Simulation summary

* ordered Mg0.5Zn0.5Hf0.5Ti0.5N2 [P2/m]: DFT-r2SCAN (remark: doubtful: the cell and its end members may not have kept one structure) E_mix (ref. Mg2HfTiN4 and Zn2HfTiN4, both P2/m) -9.719 meV/atom